Calculated properties

Formula, Symmetry, System, Functional, Remark, Result
intermetallic VZnCd₂In₃, "C2/m, no. 12", -, PBEsol, -, mean In-site bond distance (CN = 10) 2.936 Å
calcium silver aluminum germanide CaAgAl₄Ge₂, "R3̄m, no. 166", -, PET-OMat-S (machine-learned potential), -, mean atomic volume 21 Å3/atom
strontium bismuth sulfide Sr₂Bi₂S₇, "Imma, no. 74", external pressure of 2 GPa, r²SCAN, doubtful: the cell's symmetry or starting geometry may have kept it from a lower structure, lattice parameter a 10.27 Å; lattice parameter b 10.79 Å; lattice parameter c 10.25 Å; mass density 4.785 g/cc; mean nearest-neighbor separation 2.640 Å; shortest S nearest-neighbour distance 2.431 Å
strontium niobium antimonide SrNbSb₂, "R3̄m, no. 166", -, r²SCAN, -, mass density 6.258 g/cc; mean nearest-neighbor separation 2.963 Å; lattice parameter a 4.100 Å; lattice parameter c 23.19 Å; mean Nb-site bond distance (CN = 6) 2.861 Å